## Ca$_{6}$Pd$_{2}$Ge (space group P31m), point defect $\mathrm{V_{Pd}}$ (q = 0), 27-atom simulation cell, with respect to the elemental phases
HSE06 results
remark: doubtful: it includes the strain energy of another functional's geometry
formation energy E$_{f}$: 1.65 eV

## Ca2AlO4 (space group I4/mmm), neutral Ca interstitial, 35-atom cell, from the pure elements
r²SCAN results
remark: doubtful
formation energy E$_{f}$: -4.32 eV

## Cd$_{2}$Zn$_{5}$Te$_{7}$ (space group R3m), point defect $\mathrm{V_{Te}}$ (q = 0) (site 4 of 7), 42-atom simulation cell, with respect to the elemental phases
r2SCAN+SOC results
remark: doubtful: it includes the strain energy of another functional's geometry
formation energy E$_{f}$: 2.42 eV

## Zr5Zn2Sn (space group Fmmm), neutral Zr vacancy (11-fold site), 32-atom cell, from the pure elements
BEEF-vdW results
remark: doubtful: it includes the strain energy of another functional's geometry
formation energy E$_{f}$: 1.96 eV

## MgAg$_{6}$Bi (space group P$\bar{6}$m2), point defect $\mathrm{V_{Ag}}$ (q = 0) (site 1 of 2), 24-atom simulation cell, with respect to the elemental phases
GGA-PBEsol results
formation energy E$_{f}$: 0.52 eV

## Hf$_{9}$In$_{2}$Al (space group P4/mmm), point defect $\mathrm{H_{i}}$ (q = 0), 24-atom simulation cell, with respect to the elemental phases
OFR2 results
remark: doubtful: it includes the strain energy of another functional's geometry
formation energy E$_{f}$: -0.70 eV

## ordered BeZn$_{2}$S$_{0.5}$Se$_{2.5}$ (space group P3m1), point defect $\mathrm{V_{S}}$ (q = 0), 48-atom simulation cell, with respect to the elemental phases
HSE06 results
formation energy E$_{f}$: 4.21 eV

## TaNb$_{4}$VN$_{6}$ (space group R3), point defect $\mathrm{v_{Ta}}$ (q = 0), 48-atom simulation cell, with respect to the elemental phases
PET-OMat-S (machine-learned potential) results
formation energy E$_{f}$: 1.88 eV